Simulation summary

Formula	Symmetry	Case	Method	Result
Cd3Ga3Te2SeI3	P31m	-	HSE06+D3	density 5.313 g/cm³; mean distance to the nearest neighbour 2.659 Å; lattice constant a 7.053 Å; lattice constant c 9.149 Å; mean distance from the Cd site to its first shell of neighbours 2.564 Å
MoIr2Al	P4/mmm	in the MoNi2Al lattice	r²SCAN	lowest optical phonon at the zone centre (negative if imaginary) 143.8 cm⁻¹